freestanding (101)-oriented rutile TiO2 (P42/mnm) film 6 cation layers thick, 2×1 in-plane cell, uptake of 7 H2O per face per 50 Å²; r2SCAN+rVV10 (remark: not checked against measurements; these methods wrongly put other TiO2 phases below rutile); relative energy (bulk P42/mnm rutile plus free H2O at 0 K taken as zero): -254.6 meV per cation